TeS2 [R-3m], -3% biaxial strain in the (0001) plane / rVV10 / V/N 24.8 Å^3/atom
Fe6Al3VSi2 [Cmmm, orthorhombic] / SCAN+rVV10 / DOS within ~0.4 eV of E_F 0.676 states/eV per atom